Within r2SCAN, an O atom (bonded to 3 In; 3.25 Å from the defect) at an O vacancy (charge 0; the missing O was bonded to 3 In; nearest metals In at 1.8 Å, In at 1.9 Å, In at 2.4 Å, Zn at 3.0 Å and In at 3.8 Å) in amorphous indium zinc oxide with an atomic In:Zn ratio of 5:1 (remark: such values missed their lab check; a learned potential made the glass) is found to have a quadrupole coupling C_Q of ¹⁷O of -4.87 MHz and a field-gradient asymmetry η of 0.86. An O atom (bonded to 4 In; 3.82 Å from the defect) at interstitial H (charge +1; as a hydroxyl; nearest metals In at 2.7 Å, In at 2.7 Å, In at 2.7 Å, In at 3.2 Å and In at 3.8 Å) in a-In$_{2}$O$_{3}$ was studied in LAK on r2SCAN geometries (remark: such values missed their lab check; a learned potential made the glass; the structure isn't a minimum in HSE06), where its quadrupole coupling C_Q of ¹⁷O equals 1.99 MHz. An O atom (bonded to 1 In, 1 Ga and 1 Zn; to 1 In, 1 Ga and 2 Zn without the defect; 2.78 Å from the defect) at an O vacancy holding one H (charge -1; as H on metal; the missing O was bonded to 1 In, 2 Ga and 1 Zn; nearest metals Ga at 1.8 Å, Ga at 2.2 Å, In at 2.5 Å, Ga at 3.0 Å and Zn at 3.2 Å) in amorphous In-Ga-Zn-O (In:Ga:Zn = 3:2:1) was studied in LAK on r2SCAN geometries (remark: such values missed their lab check; a learned potential made the glass; it may ionize in a larger cell; metals trap two of the electrons, and in HSE06 such forms are almost never as stable as charge +1; includes a lasting rearrangement of the glass), where its quadrupole coupling C_Q of ¹⁷O equals 3.90 MHz. Within LAK on r2SCAN geometries, an O atom (bonded to 1 In and 2 Zn; 3.99 Å from the defect) at an O vacancy holding one H (charge +1; as H on metal; the missing O was bonded to 1 In and 3 Zn; nearest metals Zn at 1.7 Å, Zn at 2.0 Å, Zn at 2.3 Å, In at 2.8 Å and In at 3.1 Å) in amorphous In-Zn oxide (In:Zn = 1:2) (remark: such values missed their lab check; a learned potential made the glass; includes a lasting rearrangement of the glass) is found to have a quadrupole coupling C_Q of ¹⁷O of 4.02 MHz. An O atom (bonded to 2 Ga and 1 Zn; 2.98 Å from the defect) at interstitial H (charge -1; as H on metal; nearest metals Ga at 1.6 Å, Zn at 1.8 Å, Ga at 2.9 Å, Ga at 3.2 Å and Zn at 3.2 Å) in amorphous gallium zinc oxide with an atomic Ga:Zn ratio of 2:1 was studied in r2SCAN (remark: such values missed their lab check; a learned potential made the glass; usually not the lowest form at this charge), where its quadrupole coupling C_Q of ¹⁷O equals 4.98 MHz and its field-gradient asymmetry η equals 0.78. Within r2SCAN, an O atom (bonded to 1 In, 1 Ga and 2 Zn; 3.16 Å from the defect) at an O vacancy holding one H (charge -1; as H on metal; the missing O was bonded to 1 In, 1 Ga and 2 Zn; nearest metals Ga at 1.5 Å, Zn at 1.9 Å, In at 2.0 Å, Zn at 2.7 Å and Zn at 2.8 Å) in amorphous In-Ga-Zn-O (In:Ga:Zn = 5:1:6) (remark: such values missed their lab check; a learned potential made the glass; it may ionize in a larger cell; metals trap two of the electrons, and in HSE06 such forms are almost never as stable as charge +1) is found to have a quadrupole coupling C_Q of ¹⁷O of -3.22 MHz and a field-gradient asymmetry η of 0.71. Within r2SCAN, an O atom (bonded to 3 In; 3.21 Å from the defect) at an O vacancy holding one H (charge -1; as H on metal; the missing O was bonded to 2 In and 1 Ga; nearest metals In at 1.9 Å, In at 2.0 Å, Ga at 2.8 Å, In at 3.4 Å and In at 3.4 Å) in amorphous indium gallium oxide with an atomic In:Ga ratio of 2:1 (remark: such values missed their lab check; a learned potential made the glass; it may ionize in a larger cell; metals trap two of the electrons, and in HSE06 such forms are almost never as stable as charge +1; includes a lasting rearrangement of the glass) is found to have a quadrupole coupling C_Q of ¹⁷O of 3.06 MHz and a field-gradient asymmetry η of 0.78. Within LAK on r2SCAN geometries, an O atom (bonded to 3 In and 1 Ga; 3.08 Å from the defect) at an O vacancy (charge 0; the missing O was bonded to 3 In and 1 Zn; nearest metals In at 2.0 Å, In at 2.1 Å, Zn at 2.5 Å, In at 2.7 Å and Zn at 2.9 Å) in amorphous In-Ga-Zn oxide (In:Ga:Zn = 3:1:1) (remark: such values missed their lab check; a learned potential made the glass; it may ionize in a larger cell) is found to have a quadrupole coupling C_Q of ¹⁷O of -1.19 MHz. Within r2SCAN, an O atom (bonded to 3 Ga; 3.35 Å from the defect) at an O vacancy holding one H (charge +1; as H on metal; the missing O was bonded to 1 In and 2 Ga; nearest metals Ga at 2.1 Å, In at 2.5 Å, Ga at 2.6 Å, Ga at 3.2 Å and Ga at 3.4 Å) in amorphous In-Ga-Zn-O (In:Ga:Zn = 1:4:1) (remark: such values missed their lab check; a learned potential made the glass) is found to have a quadrupole coupling C_Q of ¹⁷O of 4.40 MHz and a field-gradient asymmetry η of 0.80. Within r2SCAN, an O atom (bonded to 2 In and 2 Zn; 3.54 Å from the defect) at an O vacancy (charge 0; the missing O was bonded to 3 In; nearest metals In at 1.9 Å, In at 1.9 Å, In at 2.3 Å, Zn at 3.5 Å and Zn at 3.5 Å) in amorphous In-Ga-Zn-O (In:Ga:Zn = 3:1:2) (remark: such values missed their lab check; a learned potential made the glass) is found to have a quadrupole coupling C_Q of ¹⁷O of 3.94 MHz and a field-gradient asymmetry η of 0.42. Within r2SCAN, an O atom (bonded to 3 In and 1 Zn at 1.98 to 2.24 Å) in amorphous In-Ga-Zn-O (In:Ga:Zn = 2:3:1) (defect-free, quenched sample 3) (remark: such values missed their lab check; a learned potential made the glass) is found to have a quadrupole coupling C_Q of ¹⁷O of 2.28 MHz and a field-gradient asymmetry η of 0.83. An O atom (bonded to 1 In and 3 Zn; 3.08 Å from the defect) at an O vacancy with one H 3.6 Å away (charge -1; as H on metal; the missing O was bonded to 4 Zn; the metals nearest to the vacant site are Zn at 1.6 Å, In at 1.6 Å, Zn at 1.9 Å, Zn at 3.3 Å and Zn at 3.5 Å) in amorphous In-Ga-Zn-O (In:Ga:Zn = 1:3:6) was studied in r2SCAN (remark: such values missed their lab check; a learned potential made the glass; metals trap two of the electrons, and in HSE06 such forms are almost never as stable as charge +1; the sign means little, as η is near 1), where its quadrupole coupling C_Q of ¹⁷O equals 1.24 MHz and its field-gradient asymmetry η equals 0.99. Within HSE06 on r2SCAN geometries, an O atom (bonded to 1 In, 1 Ga and 1 Zn at 1.85 to 2.16 Å) in amorphous In-Ga-Zn-O (In:Ga:Zn = 2:1:3) (defect-free, quenched sample 5) (remark: such values missed their lab check; a learned potential made the glass) is found to have a quadrupole coupling C_Q of ¹⁷O of 5.23 MHz. Within HSE06 on r2SCAN geometries, an O atom (neighbours Zn at 1.93 Å (which has 4 O), Zn at 1.97 Å (4 O), Zn at 1.98 Å (4 O), Zn at 2.40 Å (4 O); 2.7 Å from the defect) at an O vacancy holding one H (charge +1; as H on metal; the missing O was bonded to 4 Zn; nearest metals Zn at 1.9 Å, Zn at 2.0 Å, Zn at 2.0 Å, Zn at 3.0 Å and Zn at 3.5 Å) in amorphous indium zinc oxide with an atomic In:Zn ratio of 1:3 (remark: such values missed their lab check; a learned potential made the glass) is found to have a quadrupole coupling C_Q of ¹⁷O of 2.55 MHz and a field-gradient asymmetry η of 0.74. An O atom (bonded to 1 Ga and 2 Zn; 2.99 Å from the defect) at an O vacancy (charge +2; the missing O was bonded to 1 Ga and 2 Zn; nearest metals Zn at 2.4 Å, Ga at 2.4 Å, Zn at 3.0 Å, Zn at 3.2 Å and Zn at 3.5 Å) in amorphous gallium zinc oxide with an atomic Ga:Zn ratio of 1:2 was studied in LAK on r2SCAN geometries (remark: such values missed their lab check; a learned potential made the glass), where its quadrupole coupling C_Q of ¹⁷O equals 5.35 MHz. Within HSE06 on r2SCAN geometries, an O atom (bonded to 1 In, 1 Ga and 1 Zn; 3.01 Å from the defect) at an O vacancy with one H 3.1 Å away (charge -1; as H on metal; the missing O was bonded to 1 Ga and 2 Zn; the metals nearest to the vacant site are Zn at 1.6 Å, Ga at 1.6 Å, Zn at 2.2 Å, Zn at 2.6 Å and In at 3.3 Å) in amorphous In-Ga-Zn-O (In:Ga:Zn = 2:1:1) (remark: such values missed their lab check; a learned potential made the glass; the structure isn't a minimum in HSE06; it may ionize in a larger cell; metals trap two of the electrons, and in HSE06 such forms are almost never as stable as charge +1) is found to have a quadrupole coupling C_Q of ¹⁷O of 4.28 MHz. Within LAK on r2SCAN geometries, an O atom (bonded to 1 Ga and 3 Zn; 3.24 Å from the defect) at an O vacancy holding two H (charge 0; as two H on metals; the missing O was bonded to 2 Ga and 1 Zn; nearest metals Ga at 1.8 Å, Ga at 1.9 Å, Zn at 2.4 Å, Zn at 2.6 Å and Ga at 3.4 Å) in amorphous Ga-Zn oxide (Ga:Zn = 1:1) (remark: such values missed their lab check; a learned potential made the glass; includes a lasting rearrangement of the glass) is found to have a quadrupole coupling C_Q of ¹⁷O of 1.57 MHz. Within LAK on r2SCAN geometries, an O atom (bonded to 2 In and 2 Zn; 3.38 Å from the defect) at an O vacancy with one H 3.9 Å away (charge -1; as H on metal; the missing O was bonded to 1 In, 2 Ga and 1 Zn; the metals nearest to the vacant site are Ga at 1.8 Å, In at 2.0 Å, In at 2.2 Å, Zn at 2.5 Å and In at 3.2 Å) in amorphous In-Ga-Zn oxide (In:Ga:Zn = 1:2:1) (remark: such values missed their lab check; a learned potential made the glass; the structure isn't a minimum in HSE06; metals trap two of the electrons, and in HSE06 such forms are almost never as stable as charge +1; the sign means little, as η is near 1) is found to have a quadrupole coupling C_Q of ¹⁷O of -1.67 MHz. An O atom (bonded to 1 In and 2 Ga; 2.91 Å from the defect) at an O vacancy (charge +2; the missing O was bonded to 3 In and 1 Ga; nearest metals In at 2.4 Å, In at 2.5 Å, Ga at 2.7 Å, In at 2.7 Å and Ga at 3.2 Å) in amorphous indium gallium oxide with an atomic In:Ga ratio of 1:1 was studied in HSE06 on r2SCAN geometries (remark: such values missed their lab check; a learned potential made the glass; the structure isn't a minimum in HSE06), where its quadrupole coupling C_Q of ¹⁷O equals 6.60 MHz. An O atom (bonded to 3 In and 1 Zn at 1.92 to 2.28 Å) in amorphous In-Zn oxide (In:Zn = 1:1) (defect-free, quenched sample 7) was studied in HSE06 on r2SCAN geometries (remark: such values missed their lab check; a learned potential made the glass), where its quadrupole coupling C_Q of ¹⁷O equals 1.18 MHz. Within HSE06 on r2SCAN geometries, an O atom (bonded to 3 Ga at 1.88 to 1.91 Å) in amorphous gallium zinc oxide with an atomic Ga:Zn ratio of 5:1 (defect-free, quenched sample 5) (remark: such values missed their lab check; a learned potential made the glass) is found to have a quadrupole coupling C_Q of ¹⁷O of 6.32 MHz. Within HSE06 on r2SCAN geometries, an O atom (bonded to 4 In; 3.67 Å from the defect) at an O vacancy (charge 0; the missing O was bonded to 1 In and 2 Zn; nearest metals Zn at 1.7 Å, In at 1.8 Å, Zn at 2.4 Å, In at 3.5 Å and In at 3.5 Å) in amorphous indium zinc oxide with an atomic In:Zn ratio of 2:1 (remark: such values missed their lab check; a learned potential made the glass; includes a lasting rearrangement of the glass) is found to have a quadrupole coupling C_Q of ¹⁷O of -2.62 MHz. An O atom (bonded to 4 In; 2.35 Å from the defect) at an O vacancy (charge +2; the missing O was bonded to 3 In and 1 Ga; nearest metals In at 2.1 Å, In at 2.2 Å, In at 2.6 Å, Ga at 2.6 Å and In at 3.6 Å) in amorphous indium gallium oxide with an atomic In:Ga ratio of 3:1 was studied in r2SCAN (remark: such values missed their lab check; a learned potential made the glass), where its quadrupole coupling C_Q of ¹⁷O equals -1.19 MHz and its field-gradient asymmetry η equals 0.55. Within LAK on r2SCAN geometries, an O atom (bonded to 3 Ga; 3.64 Å from the defect) at interstitial H (charge -1; as a hydroxyl; nearest metals Ga at 2.5 Å, Ga at 2.5 Å, Ga at 2.6 Å, Ga at 2.6 Å and Ga at 3.0 Å) in amorphous In-Ga oxide (In:Ga = 1:5) (remark: such values missed their lab check; a learned potential made the glass; metals trap two of the electrons, and in HSE06 such forms are almost never as stable as charge +1) is found to have a quadrupole coupling C_Q of ¹⁷O of 4.90 MHz. An O atom (bonded to 1 In, 1 Ga and 2 Zn; to 1 In and 2 Zn without the defect; 3.92 Å from the defect) at an O vacancy holding one H (charge -1; as H on metal; the missing O was bonded to 1 Ga and 3 Zn; nearest metals Zn at 1.7 Å, Ga at 2.1 Å, Zn at 2.5 Å, Zn at 2.8 Å and In at 2.8 Å) in amorphous In-Ga-Zn-O (In:Ga:Zn = 2:1:2) was studied in r2SCAN (remark: such values missed their lab check; a learned potential made the glass; it may ionize in a larger cell; metals trap two of the electrons, and in HSE06 such forms are almost never as stable as charge +1), where its quadrupole coupling C_Q of ¹⁷O equals 1.73 MHz and its field-gradient asymmetry η equals 0.63. An O atom (bonded to 2 Ga and 2 Zn; to 2 Ga and 1 Zn without the defect; 3.07 Å from the defect) at an O vacancy with one H 4.2 Å away (charge -1; as H on metal; the missing O was bonded to 1 In and 3 Zn; the metals nearest to the vacant site are Ga at 1.5 Å, In at 1.8 Å, Zn at 2.5 Å, Zn at 2.6 Å and Zn at 3.3 Å) in amorphous In-Ga-Zn-O (In:Ga:Zn = 1:1:4) was studied in LAK on r2SCAN geometries (remark: such values missed their lab check; a learned potential made the glass; metals trap two of the electrons, and in HSE06 such forms are almost never as stable as charge +1), where its quadrupole coupling C_Q of ¹⁷O equals -2.85 MHz. An O atom (bonded to 3 Ga; 2.55 Å from the defect) at an O vacancy (charge 0; the missing O was bonded to 4 Ga; nearest metals Ga at 2.0 Å, Ga at 2.1 Å, Ga at 2.3 Å, Ga at 2.3 Å and Ga at 3.1 Å) in a-Ga$_{2}$O$_{3}$ was studied in HSE06 on r2SCAN geometries (remark: such values missed their lab check; a learned potential made the glass), where its quadrupole coupling C_Q of ¹⁷O equals 4.47 MHz. Within HSE06 on r2SCAN geometries, an O atom (bonded to 1 Ga and 2 Zn; to 1 Ga and 3 Zn without the defect; 3.68 Å from the defect) at interstitial H (charge +1; as a hydroxyl; nearest metals Zn at 2.6 Å, Zn at 2.6 Å, Zn at 2.7 Å, Zn at 3.1 Å and Ga at 3.4 Å) in amorphous gallium zinc oxide with an atomic Ga:Zn ratio of 1:5 (remark: such values missed their lab check; a learned potential made the glass; includes a lasting rearrangement of the glass; the sign means little, as η is near 1) is found to have a quadrupole coupling C_Q of ¹⁷O of -4.10 MHz.